trigonal PdAuSn2 (space group No. 164), -0.75% [0001] uniaxial strain
functional: PBE
density of states N(E) averaged over approximately EF ± 0.2 eV: 0.399 states/eV per atom
average electron speed at the Fermi level: 8.650 10⁵ m/s
elastic strain energy: 0.304 meV atom⁻¹
uniaxial stress (tension positive): -0.775 GPa

rhombohedral ZnSnAs2 (space group No. 160)
functional: WC
density of states N(E) averaged over approximately EF ± 0.2 eV: 0.073 states/eV per atom

trigonal TiS2 (space group No. 164), +3% (0001) biaxial strain
functional: LDA
remark: doubtful
density of states N(E) averaged over approximately EF ± 0.2 eV: 0.175 states/eV per atom

tetragonal Ge2Si (space group No. 139)
functional: PBEsol
remark: doubtful
density of states N(E) averaged over approximately EF ± 0.2 eV: 0.431 states/eV per atom

tetragonal Sr2RuSnO6 (space group No. 123), at 4 gigapascals
functional: SCAN
remark: not the ground state
density of states N(E) averaged over approximately EF ± 0.2 eV: 0.181 states/eV per atom

cubic TlHg3 (space group No. 221)
functional: PBEsol
density of states N(E) averaged over approximately EF ± 0.2 eV: 0.265 states/eV per atom

orthorhombic Hf2CoPt3Si4 (space group No. 21)
functional: PBEsol
density of states N(E) averaged over approximately EF ± 0.2 eV: 0.535 states/eV per atom
spin polarisation in the vicinity of the Fermi level: 10.99 %
largest atomic spin magnetic moment: 0.563 μB

monoclinic Pd2Ir2GeSi3 (space group No. 6)
functional: vdW-DF-cx
density of states N(E) averaged over approximately EF ± 0.2 eV: 0.240 states/eV per atom

monoclinic TaNbAsP (space group No. 8)
functional: r2SCAN
density of states N(E) averaged over approximately EF ± 0.2 eV: 0.145 states/eV per atom

orthorhombic GeH4 (space group No. 63)
functional: TPSS
density of states N(E) averaged over approximately EF ± 0.2 eV: 0.135 states/eV per atom

PdTe2 (space group P-3m1)
functional: PBE
density of states N(E) averaged over approximately EF ± 0.2 eV: 0.501 states/eV per atom

tetragonal SrCoPO2 (space group No. 123)
functional: PBEsol
density of states N(E) averaged over approximately EF ± 0.2 eV: 0.793 states/eV per atom
spin polarisation in the vicinity of the Fermi level: -37.36 %
largest atomic spin magnetic moment: 1.045 μB

cubic Li3Ge (space group No. 225)
functional: PW91
remark: doubtful
density of states N(E) averaged over approximately EF ± 0.2 eV: 0.332 states/eV per atom

monoclinic Zr3Ti2N5 (space group No. 12)
functional: PBE
density of states N(E) averaged over approximately EF ± 0.2 eV: 0.411 states/eV per atom

tetragonal FeRh2Pd (space group No. 99), same cell size and shape as FeCo2Pd
functional: WC
density of states N(E) averaged over approximately EF ± 0.2 eV: 1.262 states/eV per atom
average electron speed at the Fermi level: 3.155 10⁵ m/s
spin polarisation in the vicinity of the Fermi level: -3.44 %
largest atomic spin magnetic moment: 2.393 μB

rhombohedral IrCo (space group No. 166), -0.8% [11-20] uniaxial strain
functional: PBE
remark: not the ground state
density of states N(E) averaged over approximately EF ± 0.2 eV: 1.423 states/eV per atom
average electron speed at the Fermi level: 3.826 10⁵ m/s
spin polarisation in the vicinity of the Fermi level: -11.43 %
largest atomic spin magnetic moment: 1.512 μB
elastic strain energy: 1.171 meV atom⁻¹
uniaxial stress (tension positive): -3.562 GPa

orthorhombic Hf3TiVN5 (space group No. 44), -1% [010] uniaxial strain
functional: PBE
remark: doubtful
density of states N(E) averaged over approximately EF ± 0.2 eV: 0.555 states/eV per atom
elastic strain energy: 1.767 meV atom⁻¹
uniaxial stress (tension positive): -5.508 GPa

trigonal SrGaAl2As (space group No. 156)
functional: AM05
density of states N(E) averaged over approximately EF ± 0.2 eV: 0.254 states/eV per atom

cubic NiCl2 (space group No. 225)
functional: rev-vdW-DF2
remark: doubtful
density of states N(E) averaged over approximately EF ± 0.2 eV: 0.788 states/eV per atom
spin polarisation in the vicinity of the Fermi level: -98.86 %

orthorhombic Zn2CrGe2 (space group No. 44)
functional: PBE
density of states N(E) averaged over approximately EF ± 0.2 eV: 0.331 states/eV per atom
spin polarisation in the vicinity of the Fermi level: -26.90 %
largest atomic spin magnetic moment: 1.980 μB

rhombohedral Si5Ge4Sn (space group No. 160), -1.6% (0001) biaxial strain
functional: PBE
density of states N(E) averaged over approximately EF ± 0.2 eV: 0.102 states/eV per atom
elastic strain energy: 6.166 meV atom⁻¹
mean biaxial stress (tension positive): -2.596 GPa

monoclinic Sn3Ge (space group No. 12), +1.5% axial strain along [100] at fixed cross-section
functional: PBE
density of states N(E) averaged over approximately EF ± 0.2 eV: 0.455 states/eV per atom

rhombohedral TaNb3N4 (space group No. 166), at 1.5 gigapascals
functional: PBE
density of states N(E) averaged over approximately EF ± 0.2 eV: 0.439 states/eV per atom

hexagonal TiCo (space group No. 187)
functional: PBE
density of states N(E) averaged over approximately EF ± 0.2 eV: 1.345 states/eV per atom
average electron speed at the Fermi level: 2.230 10⁵ m/s

tetragonal MgCu2 (space group No. 139), -3% [100] uniaxial strain
functional: PBE
density of states N(E) averaged over approximately EF ± 0.2 eV: 0.323 states/eV per atom
average electron speed at the Fermi level: 10.46 10⁵ m/s
uniaxial stress (tension positive): 0.350 GPa

Ni3P (space group Pm-3m)
functional: PBEsol
density of states N(E) averaged over approximately EF ± 0.2 eV: 0.972 states/eV per atom
average electron speed at the Fermi level: 2.259 10⁵ m/s

Hg2B (space group P42/mnm)
functional: PBE
density of states N(E) averaged over approximately EF ± 0.2 eV: 0.344 states/eV per atom

damiaoite (PtIn2), biaxially strained by +2% in the (001) plane, cell otherwise fixed
functional: PBE
density of states N(E) averaged over approximately EF ± 0.2 eV: 0.419 states/eV per atom
average electron speed at the Fermi level: 10.53 10⁵ m/s
elastic strain energy: 10.62 meV atom⁻¹
mean biaxial stress (tension positive): 3.548 GPa

TiWAl6 (space group P4/mmm), -2.4% biaxial strain in the (001) plane
functional: PBE
density of states N(E) averaged over approximately EF ± 0.2 eV: 0.309 states/eV per atom
elastic strain energy: 18.31 meV atom⁻¹
mean biaxial stress (tension positive): -8.250 GPa

monoclinic CoNiGeSi (space group No. 4), +2% (001) biaxial strain
functional: rev-vdW-DF2
density of states N(E) averaged over approximately EF ± 0.2 eV: 0.513 states/eV per atom

orthorhombic Ag2CuSn (space group No. 25), +2% [010] uniaxial strain
functional: PBEsol
density of states N(E) averaged over approximately EF ± 0.2 eV: 0.259 states/eV per atom
elastic strain energy: 1.510 meV atom⁻¹
uniaxial stress (tension positive): 1.120 GPa

trigonal MgCd (space group No. 156), biaxially strained by +4.5% in the (0001) plane, cell otherwise fixed
functional: PBE
remark: doubtful: the k-mesh, or the interpolation on it, may be too coarse
density of states N(E) averaged over approximately EF ± 0.2 eV: 0.445 states/eV per atom